Computed values

| crystal | symmetry | system | functional | remark | result |
|---|---|---|---|---|---|
| HfTiS4 | P2/m | sheet, 1 layer | PBE+D3(BJ) | - | cleaving energy 0.45 J m⁻² |
| ordered Ga0.25Al0.75N | P-43m | neutral Ga monovacancy (V(Ga)), 32-atom cell | PBEsol | - | average outward relaxation of the first-neighbor shell around the defect 0.164 angstrom; max. displacement of host atoms 0.164 angstrom |
| Co2HfSi2 (100) | I4/mmm | 5.5 Å film | PBEsol | - | surface formation energy 2.87 J m⁻² |
| rutile O2W (001) | - | 6.7 Å film | PBEsol | doubtful | N(E) within ~0.2 eV of EF 0.151 states/eV per atom |
| IrNiSi2 | Pmn21 | - | MACE-MPA-0 (machine-learned potential) | - | shear modulus (VRH average) 86.69 GPa; Young's modulus E in the Hill approximation 225.9 GPa; Voigt-Reuss-Hill Poisson ratio ν_VRH 0.303; polycrystalline P-wave velocity 5.688 km s⁻¹; transverse wave speed cT in a polycrystalline solid 3.023 km s⁻¹; Debye temperature from elastic constants 423.0 K |
| ordered SnS1.5Se0.5 | Pm | 2D slab, 2 layers | HSE06@PBE | doubtful | ionization energy 6.93 eV |
| Cs2AgGaF6 | Fm-3m | (110) surface, 9.5 Å film | PBE | - | electron affinity 3.76 eV |
| AlTi (110) | Pmmm | 7.1 Å film | LDA | doubtful: it includes the strain energy of another functional's geometry | surface formation energy 1.65 J m⁻² |
| MoNi (001) | P4/nmm | 10.9 Å film | PET-OMat-S (machine-learned potential) | - | surface formation energy 3.39 J m⁻² |
| Cs2FI | P4/mbm | - | r²SCAN | - | electron band mass 0.39 m_e |
| TiAu4 | C2/m | - | AM05 | doubtful | N(E) within ~0.4 eV of EF 0.481 states/eV per atom |
| GeSb2Se4 | R-3m | - | PBEsol | - | N(E) within ~0.4 eV of EF 0.403 states/eV per atom |